Calculations on the aqueous equilibrium [GaF4(H2O)2]⁻ + F⁻ ⇌ [GaF5]²⁻ + 2 H2O with r²SCAN-D4/SMD//B3LYP-D4 with no outer waters (remark: the same calculation in ωB97M-V/SMD missed its lab check; the method's mean absolute error on like measurements is 8.8 log units) yield a binding constant expressed as log10 K at 25 °C of 12.6.

With ωB97M-V/SMD//B3LYP-D4 with 12 explicit outer waters, we obtain for the substitution of C₃H₃N₂⁻ for H₂O in aqueous [In(H₂O)₆]³⁺ to form [In(C₃H₄N₂)(OH)(H₂O)₄]²⁺ (ligand, in any protonation state: imidazole) (remark: this method missed its lab check; the method's mean absolute error on like measurements is 1.8 log units) a binding constant expressed as log10 K at 25 °C of 16.5 and a standard free energy of reaction (ΔG°_r, 25 °C) of -94.2 kJ mol⁻¹.

With r²SCAN-D4/SMD//B3LYP-D4 with 12 explicit outer waters, we obtain for aqueous complex formation ([Cd(H₂O)₇]^2+ + C₂H₆O₇P₂^2- = [Cd(C₂H₆O₇P₂)(H₂O)₄] + 3 H₂O) (ligand, in any protonation state: 1-hydroxyethane-1,1-diphosphonate) (remark: the same calculation in ωB97M-V/SMD missed its lab check; the method's mean absolute error on like measurements is 1.9 log units) a binding constant expressed as log10 K at 25 °C of 8.8.

With ωB97M-V/C-PCM//B3LYP-D4 with no outer waters, we obtain for the reaction [Mg(H₂O)₆]²⁺ + NO₃⁻ ⇌ [Mg(NO₃)(H₂O)₅]⁺ + H₂O in aqueous solution (ligand, in any protonation state: nitrate) (remark: the same calculation in ωB97M-V/SMD missed its lab check) a binding constant expressed as log10 K at 25 °C of 2.7.

With ωB97M-V/SMD//B3LYP-D4 with 12 explicit outer waters, we obtain for the displacement of H₂O from neutral [MnF₃(H₂O)₃] by F⁻ in water to give the [MnF₄(H₂O)₂]⁻ anion (remark: this method missed its lab check; the method's mean absolute error on like measurements is 1.8 log units) a binding constant expressed as log10 K at 25 °C of 2.6 and a standard free energy of reaction (ΔG°_r, 25 °C) of -15.0 kJ mol⁻¹.

With r²SCAN-D4/SMD//B3LYP-D4 with 12 explicit outer waters, we obtain for the reaction [Ga(H₂O)₆]³⁺ + C₆H₅N₃ ⇌ [Ga(C₆H₅N₃)(H₂O)₅]³⁺ + H₂O in aqueous solution (ligand, in any protonation state: benzotriazole) (remark: the same calculation in ωB97M-V/SMD missed its lab check; the method's mean absolute error on like measurements is 1.9 log units) a binding constant expressed as log10 K at 25 °C of -1.9.

With r²SCAN-D4/SMD//B3LYP-D4 with 12 explicit outer waters, we obtain for the aqueous equilibrium [Ru(H2O)6]³⁺ + C6H8N3O2⁻ ⇌ [Ru(C6H8N3O2)(H2O)3]²⁺ + 3 H2O (ligand, in any protonation state: L-histidinate) (remark: the same calculation in ωB97M-V/SMD missed its lab check; the method's mean absolute error on like measurements is 1.9 log units) a binding constant expressed as log10 K at 25 °C of 26.1.

Calculations on the substitution of C₆H₅O⁻ for H₂O in aqueous [Al(H₂O)₆]³⁺ to form [Al(C₆H₅O)(H₂O)₅]²⁺ (ligand, in any protonation state: phenolate) with r²SCAN-D4/SMD//B3LYP-D4 with 12 explicit outer waters (remark: the same calculation in ωB97M-V/SMD missed its lab check; the method's mean absolute error on like measurements is 1.9 log units) yield a binding constant expressed as log10 K at 25 °C of 2.5.

With ωB97M-V/SMD//B3LYP-D4 with 12 explicit outer waters plus a DLPNO-CCSD(T) correction found without them, we obtain for the complexation equilibrium [RhCl(H₂O)₅]²⁺ + Cl⁻ ⇌ [RhCl₂(H₂O)₄]⁺ + H₂O in water (remark: the same calculation in ωB97M-V/SMD missed its lab check; the method's mean absolute error on like measurements is 2.3 log units) a binding constant expressed as log10 K at 25 °C of 4.2.

Calculations on the ligand exchange reaction [Ni(C₃H₄N₂)(H₂O)₅]²⁺ + C₃H₄N₂ → [Ni(C₃H₄N₂)₂(H₂O)₄]²⁺ + H₂O in water (ligand, in any protonation state: pyrazole) with PBE0-D3(BJ)/SMD//B3LYP-D4 with 12 explicit outer waters (remark: the same calculation in ωB97M-V/SMD missed its lab check; the method's mean absolute error on like measurements is 2.2 log units) yield a binding constant expressed as log10 K at 25 °C of 2.3.

With PBE0-D3(BJ)/SMD//B3LYP-D4 with no outer waters, we obtain for the complexation equilibrium [Cu(H₂O)₆]²⁺ + C₂H₃N₄⁻ ⇌ [Cu(C₂H₄N₄)(OH)(H₂O)₃]⁺ + 2 H₂O in water (ligand, in any protonation state: 3-amino-1,2,4-triazole) (remark: the same calculation in ωB97M-V/SMD missed its lab check; the method's mean absolute error on like measurements is 8.8 log units) a binding constant expressed as log10 K at 25 °C of 18.1.

Calculations on complex formation in water (C₂H₃O₂⁻ + [Bi(H₂O)₈]³⁺ ⇌ [Bi(C₂H₃O₂)(H₂O)₆]²⁺ + 2 H₂O) (ligand, in any protonation state: acetate) with r²SCAN-D4/SMD//B3LYP-D4 with no outer waters (remark: the same calculation in ωB97M-V/SMD missed its lab check; the method's mean absolute error on like measurements is 8.8 log units) yield a binding constant expressed as log10 K at 25 °C of 12.6.

With ωB97M-V/SMD//B3LYP-D4 with 12 explicit outer waters, we obtain for the substitution of H₃SiO₄⁻ for H₂O in aqueous [Bi(H₂O)₈]³⁺ to form [Bi(H₃SiO₄)(H₂O)₇]²⁺ (ligand, in any protonation state: silicate) (remark: this method missed its lab check; the method's mean absolute error on like measurements is 1.8 log units) a binding constant expressed as log10 K at 25 °C of 6.1 and a standard free energy of reaction (ΔG°_r, 25 °C) of -34.8 kJ mol⁻¹.

With PBE0-D3(BJ)/SMD//B3LYP-D4 with 12 explicit outer waters, we obtain for the aqueous equilibrium [MnF4(H2O)2]⁻ + F⁻ ⇌ [MnF5(H2O)]²⁻ + H2O (remark: the same calculation in ωB97M-V/SMD missed its lab check; the method's mean absolute error on like measurements is 2.2 log units) a binding constant expressed as log10 K at 25 °C of -0.9.

Calculations on aqueous complex formation ([Mn(H₂O)₆]^2+ + C₂H₇NO = [Mn(C₂H₇NO)(H₂O)₄]^2+ + 2 H₂O) (ligand, in any protonation state: ethanolamine) with r²SCAN-D4/SMD//B3LYP-D4 with 12 explicit outer waters (remark: the same calculation in ωB97M-V/SMD missed its lab check; the method's mean absolute error on like measurements is 1.9 log units; a structure keeps a stray imaginary mode) yield a binding constant expressed as log10 K at 25 °C of 2.8.

Calculations on the complexation reaction [Co(H₂O)₆]³⁺ + C₂H₆O₇P₂²⁻ = [Co(C₂H₆O₇P₂)(H₂O)₄]⁺ + 2 H₂O in water (ligand, in any protonation state: 1-hydroxyethane-1,1-diphosphonate) with ωB97M-V/C-PCM//B3LYP-D4 with no outer waters (remark: the same calculation in ωB97M-V/SMD missed its lab check) yield a binding constant expressed as log10 K at 25 °C of 45.5.